An O atom (of a hydroxyl; neighbours Zn at 1.94 Å (which has 4 O), In at 2.02 Å (4 O); H at 1.025 Å; 1.02 Å from the defect) at an O vacancy holding two H (charge +2; as one H on metal and a hydroxyl; the missing O was bonded to 2 In and 2 Zn; nearest metals Zn at 1.9 Å, Zn at 1.9 Å, In at 2.6 Å, In at 2.9 Å and Zn at 3.3 Å) in non-crystalline In-Zn oxide of metal composition In:Zn = 1:5 was studied in HSE06 ΔSCF on r²SCAN geometries (remark: a learned potential made the glass; without the cell's charged background, about 0.2 eV higher per unit of positive charge), where its core-level O 1s binding-energy shift (relative to its element's mean in the defect-free film) equals 0.89 eV.